Computed values

ScV4N5 (P4/mmm), neutral N vacancy (4-fold site), 30-atom cell | PBEsol | average outward displacement of the defect's nearest neighbors: -0.046 Å | max. displacement of host atoms: 0.163 Å
AlInGaPSb2 (P21, No. 4), neutral Sb on the P site (Sb(P)), 24-atom supercell | r2SCAN | average outward displacement of the defect's nearest neighbors: 0.186 Å | max. displacement of host atoms: 0.208 Å
Cd4S3Se (P3m1, No. 156), neutral Se on the S site (Se(S)) (site 1 of 3), 32-atom supercell | r2SCAN | average outward displacement of the defect's nearest neighbors: 0.077 Å | max. displacement of host atoms: 0.097 Å
Ga3AlO6 (Cm, No. 8), neutral O vacancy (V(O)) (site 2 of 6), 30-atom supercell | PBEsol | average outward displacement of the defect's nearest neighbors: -0.086 Å | max. displacement of host atoms: 0.247 Å
SnGeSSe (Pm, No. 6), neutral Se on the S site (Se(S)) (next to 3 Sn), 32-atom supercell | rev-vdW-DF2 | average outward displacement of the defect's nearest neighbors: 0.084 Å | max. displacement of host atoms: 0.090 Å
1T-SnSe2 (P-3m1), neutral Se-on-Sn antisite, 27-atom cell | PBE+D3(BJ) | average outward displacement of the defect's nearest neighbors: -0.031 Å | max. displacement of host atoms: 0.038 Å
Na3LiAl4O8 (C2), neutral Na vacancy (site 2 of 2), 32-atom cell | r2SCAN | average outward displacement of the defect's nearest neighbors: 0.077 Å | max. displacement of host atoms: 0.256 Å
Na2Zn3Te4 (P-43m), neutral Na vacancy (site 2 of 2), 36-atom cell | LDA | average outward displacement of the defect's nearest neighbors: -0.373 Å | max. displacement of host atoms: 0.373 Å
CuAu-ordered InGaSb2, neutral In vacancy (V(In)), 32-atom supercell | PBE | average outward displacement of the defect's nearest neighbors: -0.402 Å | max. displacement of host atoms: 0.432 Å
WSiC2 (P63mc, No. 186), neutral C vacancy (V(C)) (4-fold site), 32-atom supercell | PBE | average outward displacement of the defect's nearest neighbors: 0.028 Å | max. displacement of host atoms: 0.528 Å
4H-BaRuO3, neutral Ba vacancy (V(Ba)) (site 1 of 2), 40-atom supercell | PBEsol | average outward displacement of the defect's nearest neighbors: 0.018 Å | max. displacement of host atoms: 0.315 Å
Ga2BAl3N6 (P31m, No. 157), neutral Al on the Ga site (Al(Ga)), 36-atom supercell | PBEsol | average outward displacement of the defect's nearest neighbors: -0.047 Å | max. displacement of host atoms: 0.056 Å
Ga4Al2N5P (P3m1, No. 156), neutral Ga vacancy (V(Ga)) (site 4 of 4), 36-atom supercell | PBE | average outward displacement of the defect's nearest neighbors: 0.340 Å | max. displacement of host atoms: 0.569 Å
NaVO2 (C2/m, No. 12), neutral Na vacancy (Vac(Na)), 36-atom supercell under +1.5% (001) biaxial strain ({0001} of the parent hexagonal lattice) | PBEsol (remark: not the ground state) | average outward displacement of the defect's nearest neighbors: 0.069 Å | max. displacement of host atoms: 0.131 Å
Ti2SiGe (C2/m, No. 12), neutral Ge vacancy (V(Ge)), 32-atom supercell | PBE | average outward displacement of the defect's nearest neighbors: -0.058 Å | max. displacement of host atoms: 0.154 Å
W2Mo2S7Te (P3m1, No. 156), neutral Mo on the W site (Mo(W)) (next to 6 S), 36-atom supercell | r²SCAN+D3(BJ) | average outward displacement of the defect's nearest neighbors: 0.003 Å | max. displacement of host atoms: 0.007 Å
Zr3PtS4Te4 (Pm), neutral S vacancy (site 3 of 4), 24-atom cell | r²SCAN+D3(BJ) | average outward displacement of the defect's nearest neighbors: 0.045 Å | max. displacement of host atoms: 0.070 Å
cubic InAs (F-43m, No. 216), neutral As vacancy (V(As)), 32-atom supercell | PBE | average outward displacement of the defect's nearest neighbors: -0.239 Å | max. displacement of host atoms: 0.239 Å
α-SnO (P4/nmm), neutral O vacancy, under +0.5% of biaxial strain in the (001) plane, 32-atom cell | PBE+D3(BJ) | average outward displacement of the defect's nearest neighbors: -0.041 Å | max. displacement of host atoms: 0.042 Å
TiCrC2 (R-3m, No. 166), neutral Ti vacancy (V(Ti)), 28-atom supercell | PBEsol | average outward displacement of the defect's nearest neighbors: -0.022 Å | max. displacement of host atoms: 0.176 Å
spinel MgIn2O4 (Fd-3m), neutral O vacancy, 28-atom cell | r2SCAN | average outward displacement of the defect's nearest neighbors: 0.011 Å | max. displacement of host atoms: 0.272 Å
CsRbTeBr6 (F-43m, No. 216), neutral Rb vacancy (V(Rb)), 36-atom supercell | PBE | average outward displacement of the defect's nearest neighbors: 0.105 Å | max. displacement of host atoms: 0.118 Å
Al2PSb (P3m1), neutral Al vacancy (next to 1 P and 3 Sb), 36-atom cell | r2SCAN | average outward displacement of the defect's nearest neighbors: -0.290 Å | max. displacement of host atoms: 0.382 Å
W2Mo2SeTe7 (Pm, No. 6), neutral Mo vacancy (V(Mo)) (next to 6 Te and 2 W), 24-atom supercell | PBE+D3(BJ) | average outward displacement of the defect's nearest neighbors: 0.031 Å | max. displacement of host atoms: 0.610 Å